With r²SCAN+rVV10, we obtain for a C atom (in C2H6N; bonded to 3 H and N; one of 2 alike) of reacted Ta(NMe2)5 (split into C8H24FN4Ta (with F from the slab, with no bond to the surface) and C2H6N (on Si)) on F-terminated Si(100)-(2×1) (one F per dimer atom) (coverage 0.85 × 10¹⁴ cm⁻²) (remark: other products may be lower) a shortest bond length C-H of 1.09 Å, a longest bond length C-H of 1.10 Å, a bond length C-N of 1.45 Å and a height above the adsorbate-free surface's top heavy atom of 1.3 Å.